DFT-HSE06 run on M-type GdTaO4 (space group C2/c) finished: electronic contribution to the dielectric constant = 4.15, refr. index = 2.04, birefringence = 0.103, below-gap reflectance = 0.116, electronic contribution to the polarizability = 9.27 Å³ per formula unit
DFT-HSE06 run on In2S3 (space group I41md) finished: electronic contribution to the dielectric constant = 4.30, refr. index = 2.07, birefringence = 0.026, below-gap reflectance = 0.122, electronic contribution to the polarizability = 18.7 Å³ per formula unit; vs observed: In2S3 (β, I41/amd): electronic permittivity = 6.5 (300 K, n-type); In2S3 (γ, P-3m1): refractive index = 2.84 (300 K, Sb-doped)
DFT-r2SCAN run on Sr6YGa(BO3)6 (space group R-3) finished: electronic contribution to the dielectric constant = 3.06, ionic contribution to the dielectric constant = 7.38, refr. index = 1.75, birefringence = 0.020, below-gap reflectance = 0.074, electronic contribution to the polarizability = 38.0 Å³ per formula unit
DFT-HSE06 run on EuHCl (space group P4/nmm) finished: electronic contribution to the dielectric constant = 3.96, refr. index = 1.99, birefringence = 0.026, below-gap reflectance = 0.110, electronic contribution to the polarizability = 6.61 Å³ per formula unit
DFT-r2SCAN run on InZr3F15 (space group R-3c) finished: electronic contribution to the dielectric constant = 2.63, ionic contribution to the dielectric constant = 7.00, refr. index = 1.62, birefringence = 0.000, below-gap reflectance = 0.056, electronic contribution to the polarizability = 19.8 Å³ per formula unit
DFT-HSE06 run on ZnAlPS (space group R3m) finished: electronic contribution to the dielectric constant = 6.13, refr. index = 2.48, birefringence = 0.004, below-gap reflectance = 0.180, electronic contribution to the polarizability = 12.1 Å³ per formula unit
DFT-HSE06 run on Tl-1212 TlBa2YCu2O7 finished: electronic contribution to the dielectric constant = 4.95, refr. index = 2.23, birefringence = 0.098, below-gap reflectance = 0.144, electronic contribution to the polarizability = 25.2 Å³ per formula unit
DFT-HSE06 run on Sr2BiScO6 (space group R-3) finished: electronic contribution to the dielectric constant = 4.09, refr. index = 2.02, birefringence = 0.023, below-gap reflectance = 0.115, electronic contribution to the polarizability = 16.8 Å³ per formula unit
DFT-HSE06 run on AsS2 (space group C2) finished: electronic contribution to the dielectric constant = 6.68, refr. index = 2.58, birefringence = 0.671, below-gap reflectance = 0.195, electronic contribution to the polarizability = 11.0 Å³ per formula unit
DFT-HSE06 run on Pr3WO6Cl3 (space group P63/m) finished: electronic contribution to the dielectric constant = 4.28, refr. index = 2.07, birefringence = 0.087, below-gap reflectance = 0.121, electronic contribution to the polarizability = 25.6 Å³ per formula unit
DFT-r2SCAN run on CaIn2O4 (calcium indate) (space group Cmcm) finished: electronic contribution to the dielectric constant = 4.24, ionic contribution to the dielectric constant = 13.7, refr. index = 2.06, birefringence = 0.052, below-gap reflectance = 0.120, electronic contribution to the polarizability = 11.0 Å³ per formula unit
DFT-HSE06 run on Ge(BF4)2 (space group C2) finished: electronic contribution to the dielectric constant = 2.17, refr. index = 1.47, birefringence = 0.061, below-gap reflectance = 0.037, electronic contribution to the polarizability = 8.56 Å³ per formula unit
r2SCAN+U and HSE06 run on calcium yttrium titanium oxide CaY3Ti4O12 (space group P1) finished: electronic contribution to the dielectric constant = 4.95, ionic contribution to the dielectric constant = 18.2, refr. index = 2.23, birefringence = 0.069, below-gap reflectance = 0.144, electronic contribution to the polarizability = 31.4 Å³ per formula unit
DFT-r2SCAN run on Cs2GeP4O13 (space group P-1) finished: electronic contribution to the dielectric constant = 2.49, ionic contribution to the dielectric constant = 3.62, refr. index = 1.58, birefringence = 0.026, below-gap reflectance = 0.050, electronic contribution to the polarizability = 24.5 Å³ per formula unit
DFT-HSE06 run on strontium niobium oxide Sr3Nb2O8 (space group R-3m) finished: electronic contribution to the dielectric constant = 3.30, refr. index = 1.82, birefringence = 0.034, below-gap reflectance = 0.084, electronic contribution to the polarizability = 21.1 Å³ per formula unit
DFT-HSE06 run on SrTiIrO6 (space group P312) finished: electronic contribution to the dielectric constant = 5.26, refr. index = 2.29, birefringence = 0.626, below-gap reflectance = 0.154, electronic contribution to the polarizability = 17.3 Å³ per formula unit
DFT-HSE06 run on rubidium tin arsenide Rb2SnAs2 (space group Ibam) finished: electronic contribution to the dielectric constant = 5.72, refr. index = 2.39, birefringence = 0.559, below-gap reflectance = 0.168, electronic contribution to the polarizability = 26.2 Å³ per formula unit
DFT-HSE06 run on Zn2TeSe (space group P-4m2) finished: electronic contribution to the dielectric constant = 6.73, refr. index = 2.59, birefringence = 0.002, below-gap reflectance = 0.197, electronic contribution to the polarizability = 15.8 Å³ per formula unit
DFT-HSE06 run on KV(HPO3)2 (space group Cmc21) finished: electronic contribution to the dielectric constant = 2.73, refr. index = 1.65, birefringence = 0.142, below-gap reflectance = 0.061, electronic contribution to the polarizability = 13.2 Å³ per formula unit
DFT-HSE06 run on BaFe2(PO4)2 (space group P1) finished: electronic contribution to the dielectric constant = 3.12, refr. index = 1.77, birefringence = 0.085, below-gap reflectance = 0.077, electronic contribution to the polarizability = 16.0 Å³ per formula unit
r2SCAN+U+rVV10 and HSE06 run on CrF5 (chromium pentafluoride) (space group Pbcm) finished: electronic contribution to the dielectric constant = 2.53, ionic contribution to the dielectric constant = 2.61, refr. index = 1.59, birefringence = 0.040, below-gap reflectance = 0.052, electronic contribution to the polarizability = 6.21 Å³ per formula unit
r2SCAN and r2SCAN+rVV10 run on Al2Si4O10(O2) (space group P-1) finished: electronic contribution to the dielectric constant = 2.41, ionic contribution to the dielectric constant = 2.27, refr. index = 1.55, birefringence = 0.016, below-gap reflectance = 0.047, electronic contribution to the polarizability = 16.4 Å³ per formula unit
DFT-r2SCAN run on magnesium chromium nitride Mg3CrN4 (space group Pmn21) finished: electronic contribution to the dielectric constant = 5.43, ionic contribution to the dielectric constant = 5.53, refr. index = 2.33, birefringence = 0.088, below-gap reflectance = 0.160, electronic contribution to the polarizability = 13.6 Å³ per formula unit
DFT-HSE06 run on MgAs2O6 (space group P-31m) finished: electronic contribution to the dielectric constant = 3.36, refr. index = 1.83, birefringence = 0.196, below-gap reflectance = 0.086, electronic contribution to the polarizability = 9.41 Å³ per formula unit
DFT-HSE06 run on NdOBr (space group P4/nmm) finished: electronic contribution to the dielectric constant = 3.94, refr. index = 1.99, birefringence = 0.122, below-gap reflectance = 0.109, electronic contribution to the polarizability = 7.80 Å³ per formula unit
r2SCAN and r2SCAN+rVV10 run on RbBiSiS4 (space group P21/c) finished: electronic contribution to the dielectric constant = 5.55, ionic contribution to the dielectric constant = 16.8, refr. index = 2.36, birefringence = 0.503, below-gap reflectance = 0.163, electronic contribution to the polarizability = 26.4 Å³ per formula unit
DFT-HSE06 run on strontium tin oxide Sr4SnO6 (space group R-3c) finished: electronic contribution to the dielectric constant = 3.48, refr. index = 1.86, birefringence = 0.035, below-gap reflectance = 0.091, electronic contribution to the polarizability = 18.4 Å³ per formula unit
DFT-HSE06 run on P-gold(I) bromide finished: electronic contribution to the dielectric constant = 5.36, refr. index = 2.32, birefringence = 0.295, below-gap reflectance = 0.157, electronic contribution to the polarizability = 7.70 Å³ per formula unit
DFT-r2SCAN run on Sn(AsO4)F (space group Pnma) finished: electronic contribution to the dielectric constant = 2.97, ionic contribution to the dielectric constant = 3.99, refr. index = 1.72, birefringence = 0.102, below-gap reflectance = 0.070, electronic contribution to the polarizability = 9.20 Å³ per formula unit
DFT-HSE06 run on Zn4B6O13 (space group I-43m) finished: electronic contribution to the dielectric constant = 2.99, refr. index = 1.73, birefringence = 0.000, below-gap reflectance = 0.071, electronic contribution to the polarizability = 19.8 Å³ per formula unit; vs observed: refractive index = 1.7464 (at 589 nm)
r2SCAN and r2SCAN+rVV10 run on fluorite-type barium chloride finished: electronic contribution to the dielectric constant = 2.80, ionic contribution to the dielectric constant = 3.97, refr. index = 1.67, birefringence = 0.000, below-gap reflectance = 0.064, electronic contribution to the polarizability = 8.68 Å³ per formula unit; vs observed: BaCl2 (α, Pnma): refractive index = 1.73 (at 589 nm)
DFT-HSE06 run on Cu2O3 (copper(III) oxide) (space group Fdd2) finished: electronic contribution to the dielectric constant = 8.85, refr. index = 2.97, birefringence = 0.719, below-gap reflectance = 0.247, electronic contribution to the polarizability = 8.46 Å³ per formula unit